{"formula": "CoNiCaF6", "sg": "P42nm", "xc": "r²SCAN+U", "elastic constant (C11) [GPa]": 114, "elastic constant (C12) [GPa]": 98.0, "elastic constant (C13) [GPa]": 77.7, "elastic constant (C33) [GPa]": 178, "elastic constant (C44) [GPa]": 28.7, "elastic constant (C66) [GPa]": 85.2}
{"formula": "Ni5MgSc4", "sg": "P4/mmm", "xc": "DFT (r2SCAN)", "permittivity at 633 nm (ε1)": -2.4, "permittivity at 633 nm (ε2)": 8.1}
{"formula": "Ni10DySi2", "sg": "P4/nmm", "xc": "DFT (r2SCAN)", "field gradient Vzz (Si) [×10²¹ V/m²]": -3.10, "field gradient's asymmetry (Si)": 0.50}
{"formula": "Ba5S4Br", "sg": "Immm", "xc": "r²SCAN+rVV10", "formation energy [eV per atom]": -2.35}
{"formula": "CsTl2NpI8", "sg": "P-1", "xc": "r²SCAN+U", "nearest neighbours (Np–I) [Å]": 2.98, "nearest neighbours (I–I) [Å]": 3.32, "nearest neighbours (Tl–I) [Å]": 3.42, "nearest neighbours (Cs–I) [Å]": 4.03}
{"formula": "ordered SnSe1.5S0.5", "sg": "Pmn21", "xc": "r²SCAN+rVV10", "electron mass within layers [m_e]": 0.32, "electron density of states mass [m_e]": 0.73, "effective density of conduction states at 300 K [per cm³]": 1.6e+19, "distance to the next conduction band [eV]": 0.00, "hole mass [m_e]": 1.2, "hole mass within layers [m_e]": 0.98}
{"formula": "CaZrGeO5", "sg": "P-1", "xc": "DFT (r2SCAN)", "elastic constant (C11) [GPa]": 197, "elastic constant (C12) [GPa]": 84.1, "elastic constant (C13) [GPa]": 73.8, "elastic constant (C22) [GPa]": 211, "elastic constant (C23) [GPa]": 72.6, "elastic constant (C33) [GPa]": 186}
{"formula": "MoK6P4", "sg": "P63mc", "xc": "r²SCAN with spin–orbit coupling", "valence spin splitting [meV]": 0.00, "conduction spin splitting [meV]": 0.00}
{"formula": "GaAg2BS4", "sg": "I-4", "xc": "GW (G0W0 from r²SCAN)", "calculated least direct gap [eV]": 3.01, "quasiparticle weight at valence top": 0.77, "quasiparticle weight at conduction bottom": 0.80, "calculated band gap with spin-orbit coupling [eV]": 2.87, "calculated least direct gap with spin-orbit coupling [eV]": 3.01}
{"formula": "Au2Mg3", "sg": "P-3m1", "xc": "DFT (r2SCAN)", "width of hyperbolic range [eV]": 0.00, "mean interband ε2 from 800 to 2500 nm": 19}
{"formula": "Eu3Ga2", "sg": "C2/c", "xc": "DFT (r2SCAN)", "colour CIELAB (L*)": 76, "colour CIELAB (a*)": 1, "colour CIELAB (b*)": 6, "colour CIELAB (C*)": 6}
{"formula": "CH3KN2O", "sg": "Pbca", "xc": "r²SCAN+rVV10", "mean Bader charge (K) [e]": 0.87, "mean Bader charge (C) [e]": 1.85, "mean Bader charge (O) [e]": -1.33, "mean Bader charge (N) [e]": -1.32, "mean Bader charge (H) [e]": 0.42}
{"formula": "Cu2(CH4N2S)(CN)2", "sg": "P21", "xc": "DFT (r2SCAN)", "hole mass (at 15° from [101]) [m_e]": 4.1, "hole mass (along b) [m_e]": 5.7, "hole mass (at 21° from [10−1]) [m_e]": 10}
{"formula": "Zn2CoBr6", "sg": "Ibam", "xc": "r²SCAN+U+rVV10", "distance to the next valence band of its spin [eV]": 0.00}
{"formula": "CrTi5P6O24", "sg": "P1", "xc": "r²SCAN+U", "elastic constant (C24) [GPa]": -7.2, "elastic constant (C25) [GPa]": -1.9, "elastic constant (C26) [GPa]": -20.2, "elastic constant (C34) [GPa]": -9.6, "elastic constant (C35) [GPa]": -18.8, "elastic constant (C36) [GPa]": -3.6}
{"formula": "Cu5Pt6", "sg": "P1", "xc": "DFT (r2SCAN)", "states at Fermi level with spin-orbit coupling [per eV per atom]": 0.67, "cohesive energy with spin-orbit coupling [eV/atom]": 4.70}
{"formula": "RhCaSr2O6", "sg": "Fm-3m", "xc": "DFT (r2SCAN)", "energy above hull [meV/atom]": 48, "cohesive energy [eV/atom]": 5.01, "density [g/cm³]": 4.99}
{"formula": "ScCu4In", "sg": "F-43m", "xc": "DFT (r2SCAN)", "plasma frequency [eV]": 1.37, "rms Fermi velocity [×10⁵ m/s]": 3.76, "resistivity times mean free path [×10⁻¹⁶ Ω m²]": 117}
{"formula": "RhCoHfMg", "sg": "P4mm", "xc": "DFT (r2SCAN)", "remark": "metallic, and in good metals electrons carry most of the heat", "bulk over shear modulus": 1.76, "longitudinal sound speed [km/s]": 4.72, "transverse sound speed [km/s]": 2.68, "mean sound speed [km/s]": 2.98, "Debye temperature [K]": 356, "minimum lattice thermal conductivity [W/(m K)]": 0.90}
{"formula": "MgTiO4B", "sg": "P21/c", "xc": "r²SCAN+U", "hole mass (at 7° from the normal to the bc plane) [m_e]": 34}
{"formula": "SnZnLa2S5", "sg": "Cmc21", "xc": "DFT (r2SCAN)", "field gradient Vzz (Zn) [×10²¹ V/m²]": 4.50, "field gradient's asymmetry (Zn)": 0.16, "quadrupole coupling size (Zn) [MHz]": 13.3, "highest NQR line (Zn) [MHz]": 3.96, "field gradient Vzz (Sn) [×10²¹ V/m²]": -1.84, "field gradient's asymmetry (Sn)": 0.12}
{"formula": "C14H13Cl2NO3", "sg": "P-1", "xc": "r²SCAN+rVV10 shifted to the HSE06 gap", "refractive index at 589 nm (at 56° from a)": 1.64, "refractive index at 589 nm (at 46° from a)": 1.77, "refractive index at 589 nm (at 17° from b)": 2.03}
{"formula": "RuCo2WP4", "sg": "P-6m2", "xc": "DFT (r2SCAN)", "interband ε2 (0.5 eV)": 23, "interband ε2 (0.75 eV)": 46, "interband ε2 (1 eV)": 36, "interband ε2 (1.25 eV)": 27, "interband ε2 (1.5 eV)": 30, "interband ε2 (2 eV)": 18}
{"formula": "Pb2AgIBr4", "sg": "C2/m", "xc": "r²SCAN+rVV10 shifted to the HSE06 gap", "onset of direct absorption at 1 per μm [eV]": 3.49, "calculated onset above band gap [eV]": 0.23, "onset of direct absorption at 10 per μm [eV]": 3.69, "direct absorption at 589 nm [per μm]": 0.00, "efficiency of an ideal solar cell 0.5 μm thick by direct absorption [%]": 1.3}